Computed values

* ordered In0.5Al0.5WO4 (space group P-3m1): PBEsol (remark: doubtful: two programs disagree under PBEsol) 193 nm extinction coefficient 1.228
* ordered Hg0.6Zn0.4S (space group I-4m2): PBEsol 193 nm extinction coefficient 1.632
* AsSeCl (space group P2_1/m): r²SCAN+D3(BJ) 193 nm extinction coefficient 2.103
* K2PbBr6 (space group I4/m): PBEsol 193 nm extinction coefficient 1.174
* Au2MgSiS3Se (space group Cm): PBEsol 193 nm extinction coefficient 1.748
* ordered Ta2Se0.25S0.75 (space group I4mm), at p = 12 GPa: r²SCAN+rVV10 193 nm extinction coefficient 2.491
* ScZrNO2 (space group Imma): PBEsol 193 nm extinction coefficient 1.194
* double perovskite strontium aluminum tantalate, uniaxially strained by +2% along [110]: r²SCAN (remark: doubtful: two programs disagree under PBEsol) 193 nm extinction coefficient 0.797
* PbHfSe3 (space group Amm2): PBEsol (remark: doubtful: two programs disagree under PBEsol) 193 nm extinction coefficient 1.795
* potassium niobate (space group Pm-3m), uniaxially strained by +1% along [001]: r²SCAN (remark: doubtful: two programs disagree under PBEsol) 193 nm extinction coefficient 0.417
* Ga2AlN2P (space group Imm2): GAM 193 nm extinction coefficient 1.925
* ordered In0.5Sc0.5BN2 (space group P3m1): PBEsol 193 nm extinction coefficient 1.305
* SiGeO4 (space group I-4): HSE06 (remark: doubtful: two programs disagree under PBEsol) 193 nm extinction coefficient 0.000
* PbBiSe2F (space group P4/nmm): PBEsol 193 nm extinction coefficient 1.698
* Cs4Pb2Cl4IBr3 (space group Amm2): PBEsol (remark: doubtful) 193 nm extinction coefficient 0.886
* CaWO4 (space group I41/a): PBEsol (remark: doubtful: two programs disagree under PBEsol) 193 nm extinction coefficient 0.926
* NaGaPH (space group P63mc): PBEsol 193 nm extinction coefficient 2.236
* Ba3Sn2GeF18 (space group R32): G0W0+BSE 193 nm extinction coefficient 0.000
* Fr2KScCl6 (space group Fm-3m): PBEsol 193 nm extinction coefficient 0.383, long-wavelength index of refraction (isotropic average) 1.708, double refraction (n_e − n_o) 0.000
* YLiO2 (space group P6_3/mmc): PBEsol 193 nm extinction coefficient 1.210, long-wavelength index of refraction (isotropic average) 1.864, double refraction (n_e − n_o) -0.236
* InB4N5 (space group Imm2): PBEsol 193 nm extinction coefficient 0.484
* Au3NbSe3Te (space group R3m): PBEsol 193 nm extinction coefficient 1.387
* ScB3N4 (space group Amm2), ordered variant in Ima2: B3PW91 (remark: doubtful: a label or description may not fit the structure that was computed) 193 nm extinction coefficient 1.050
* NaHTe (space group P4/nmm): BEEF-vdW (remark: doubtful: it relaxed to a cell whose proportions differ from the given one's by over 8%) 193 nm extinction coefficient 1.887
* CaZrO3 (space group Amm2): r²SCAN 193 nm extinction coefficient 1.250
* GeCO4 (space group I-4): G0W0+BSE 193 nm extinction coefficient 0.000
* barium orthogermanate (space group I4/mmm): r²SCAN (remark: doubtful: two programs disagree under PBEsol) 193 nm extinction coefficient 0.501
* Hf3Mn2Ag (space group P4/mmm): PBEsol (remark: doubtful: two programs disagree under PBEsol) 193 nm extinction coefficient 2.421
* ordered MgS0.25Se0.5Te0.25 (space group Aem2): N12 193 nm extinction coefficient 1.889, long-wavelength index of refraction (isotropic average) 2.180
* ordered Mg0.4Cd0.4Zn0.2Se (space group Imm2): PBEsol 193 nm extinction coefficient 1.615
* thortveitite (scandium disilicate) (space group C2/m), at p = 10 GPa: G0W0+BSE 193 nm extinction coefficient 0.000
* HgZn5S5Se (space group P3m1): PBEsol 193 nm extinction coefficient 1.947